Q: What does rev-vdW-DF2 give for Cu2AuPd5 (I4/mmm)?
A: The near-Fermi-level density of states (DOS, window half-width ≈ 0.2 eV) is 0.892 states/eV per atom.

Task: estimate the SevenNet-l3i5 (machine-learned potential) result for Ir3V2Si (P4/mmm).
Answer: wavenumber of the lowest-lying optical phonon at the Brillouin zone centre (negative if imaginary) 67.80 cm⁻¹